| Compound | Case | Functional | Remark | Bader charge of the Al atom [e] | Total Bader charge of the ligands [e] | Outward displacement of the Al atom [Å] | Length of the Al atom's shortest bond to the surface [Å] | Number of the Al atom's remaining bonds to the surface |
|---|---|---|---|---|---|---|---|---|
| α-AlF3(01-12) at its fivefold site | top Al atom (originally bonded to 5 F) carrying 3 hfac (the surface has 3 F fewer), 1.92 nm² cell | r2SCAN+rVV10 | a state may be metastable | 2.67 | -2.63 | 1.50 | 1.76 | 3 |
| a-Al$_{2}$O$_{3}$ with 7.2 F/nm² | top Al atom (originally bonded to 2 O and 2 F) carrying 2 H (the surface has 2 F fewer), 1.11 nm² supercell | r2SCAN+rVV10 | a state may be metastable; one patch of a glass that a learned potential made; the surface is metastable, as it has a lower form | 2.44 | -1.52 | -0.04 | 1.81 | 2 |